DFT results

With DFT (r2SCAN), we obtain for K2Ca2BiAs (space group P4mm) (-0.75% biaxial strain in the (001) plane) a V/N of 37 Å^3/atom.
Calculations on MoNiGe (space group Imma) with DFT (r2SCAN) yield a V/N of 13 Å^3/atom.
Calculations on Pt₅Ge (space group P-1) with HSE12s yield a V/N of 15 Å^3/atom.
With DFT (r2SCAN), we obtain for CsCl-type cobalt monosilicide (space group Pm-3m) a V/N of 11 Å^3/atom.
Calculations on tristrontium dibismuthide (space group R-3) with DFT (r2SCAN) yield a V/N of 40 Å^3/atom.
Calculations on dinitrogen oxide (space group Pnma) (at p = 2 GPa) with HSE06+D3 yield a V/N of 13 Å^3/atom.
Calculations on Ca₂Cu₃Si (space group R-3m) with DFT (PBEsol) yield a V/N of 17 Å^3/atom.
With LC-ωPBE, we obtain for zinc-blende SiGe (space group F-43m) (+3.6% biaxial strain in the (111) plane) a V/N of 22 Å^3/atom.